Crystal; Method; Result
gas-phase reaction SbMe2(tBu) → SbMe2 + tBu; ωB97M(2)//PBE0-D3(BJ); BDE at 298 K 224.5 kJ mol⁻¹
gas-phase reaction SnMe3(iPr) → SnMe3 + iPr; ωB97M(2)//PBE0-D3(BJ); BDE at 298 K 267.4 kJ mol⁻¹
gas-phase reaction SnH2I2 → SnH2I + I; ωB97M-V//PBE0-D3(BJ); "BDE at 298 K 247.0 kJ mol⁻¹; ΔGr at 298 K and 1 bar 206 kJ mol⁻¹; ΔGr at 500 K and 1 bar 178 kJ mol⁻¹; ΔGr at 700 K and 1 bar 149 kJ mol⁻¹"
gas-phase reaction Se(iBu)Cl → SeCl + iBu; PBE0-D3(BJ); "BDE at 298 K 255.9 kJ mol⁻¹; entropy of reaction, ΔS_rxn (T = 298 K, P = 1 bar) 171 J/(mol K)"